Calculated properties

With r2SCAN, we obtain for UMgGa (P-62m, #189) a density of 7.97 g/cc, a formation energy with respect to competing phases of 46 meV per atom, a cohesive energy of 3.49 eV per atom and an electronic density of states at the Fermi level N(EF) of 0.12 per eV per atom.

Calculations on LiBS2O8 (P-4) with r2SCAN yield a density of 2.48 g/cc, a formation energy with respect to competing phases of 23 meV per atom and a cohesive energy of 4.78 eV per atom.

Calculations on Bi2CoMnO6 (R3, #146) with r²SCAN+U yield a density of 8.66 g/cc and a formation energy with respect to competing phases of 28 meV per atom.

Calculations on KAgSe (Pnma, #62) with r²SCAN+rVV10 yield a density of 5.14 g/cc and a cohesive energy of 3.05 eV per atom. When KAgSe (PbFCl type, P4/nmm) is measured, the density is 4.84 g/cm³ (X-ray density, X-ray diffraction).

Calculations on VRh3 (P63/mmc) with r2SCAN yield a density of 11.13 g/cc, a cohesive energy of 5.67 eV per atom and an electronic density of states at the Fermi level N(EF) of 0.58 per eV per atom.

With r2SCAN, we obtain for ThPO3F3 (Cc, #9) a density of 4.25 g/cc, a formation energy with respect to competing phases of 46 meV per atom and a cohesive energy of 6.01 eV per atom.

With r²SCAN+rVV10, we obtain for K3Li2Be6F17 (R3, #146) a density of 2.56 g/cc, a formation energy with respect to competing phases of 21 meV per atom and a cohesive energy of 4.99 eV per atom.

With r2SCAN, we obtain for ScPt2Sn2 (P-3m1) a density of 10.68 g/cc, a formation energy with respect to competing phases of 124 meV per atom, a cohesive energy of 5.17 eV per atom and an electronic density of states at the Fermi level N(EF) of 0.56 per eV per atom.

With r2SCAN, we obtain for CaEu2WO6 (C2/m, #12) a density of 7.58 g/cc, a formation energy with respect to competing phases of 18 meV per atom and a cohesive energy of 6.18 eV per atom.

Calculations on Ba2NiSbO6 (R-3m, #166) with r2SCAN yield a density of 6.52 g/cc, a formation energy with respect to competing phases of 0 meV per atom and a cohesive energy of 5.01 eV per atom.

Calculations on K2Ta3Se9 (Cm) with r2SCAN yield a density of 5.15 g/cc, a formation energy with respect to competing phases of 26 meV per atom, a cohesive energy of 4.39 eV per atom and an electronic density of states at the Fermi level N(EF) of 0.18 per eV per atom.

With r²SCAN+U, we obtain for Mn7O12 (P-1, #2) a density of 4.64 g/cc.

With PBE, we obtain for LuHfNbO6 (C2/c) a density of 7.99 g/cc, a formation energy with respect to competing phases of 104 meV per atom and a cohesive energy of 7.16 eV per atom.

Calculations on CoMnFeO3F (Pnma, #62) with r²SCAN+U yield a density of 4.87 g/cc.

With r2SCAN, we obtain for SrCaPd (Pnma, #62) a density of 4.35 g/cc, a formation energy with respect to competing phases of 14 meV per atom, a cohesive energy of 3.15 eV per atom and an electronic density of states at the Fermi level N(EF) of 0.41 per eV per atom.

With r2SCAN, we obtain for PbTa2S3 (P-6m2) a density of 9.31 g/cc, a formation energy with respect to competing phases of 24 meV per atom, a cohesive energy of 5.60 eV per atom and an electronic density of states at the Fermi level N(EF) of 0.22 per eV per atom.

With PBE, we obtain for Ca2Zr3Ni5Sb5 (I-4m2, #119) a density of 6.88 g/cc, a cohesive energy of 4.69 eV per atom and an electronic density of states at the Fermi level N(EF) of 0.27 per eV per atom.

Calculations on ScPt2Sn (Fm-3m) with PBE yield a density of 12.67 g/cc, a formation energy with respect to competing phases of 63 meV per atom, a cohesive energy of 5.47 eV per atom and an electronic density of states at the Fermi level N(EF) of 0.51 per eV per atom.

Calculations on BeHBO3 (Cc, #9) with r2SCAN yield a density of 2.72 g/cc, a formation energy with respect to competing phases of 6 meV per atom and a cohesive energy of 5.80 eV per atom.

Calculations on KAu2Tl (Fm-3m, #225) with PBE yield a density of 9.53 g/cc, a formation energy with respect to competing phases of 161 meV per atom, a cohesive energy of 2.32 eV per atom and an electronic density of states at the Fermi level N(EF) of 0.14 per eV per atom.

Calculations on MgTiBr4 (R-3m) with r²SCAN+rVV10 yield a density of 4.12 g/cc, a formation energy with respect to competing phases of 1 meV per atom and a cohesive energy of 3.65 eV per atom.

Calculations on Y2MgSn2 (P4/mbm, #127) with r2SCAN yield a density of 5.53 g/cc, a formation energy with respect to competing phases of 14 meV per atom, a cohesive energy of 4.03 eV per atom and an electronic density of states at the Fermi level N(EF) of 0.30 per eV per atom.

Calculations on AsI3 (P63, #173) with r²SCAN+D4 yield a density of 4.53 g/cc and a formation energy with respect to competing phases of 27 meV per atom. Measurements on AsI3 (rhombohedral, R-3) find a density of 4.63 g/cm³.

With PBE, we obtain for NiAs-type NiSb a density of 8.49 g/cc, a cohesive energy of 3.98 eV per atom and an electronic density of states at the Fermi level N(EF) of 0.55 per eV per atom. When it is measured, the density is 8.639 g/cm³ (breithauptite, niccolite type, 298 K, X-ray diffraction).